With DFT-LDA, we obtain for Rb4B4Se5S7 (#1) a ΔH_mix relative to RbBSe3 (P21/c) and RbBS3 (P21/c) of -7.999 meV per atom.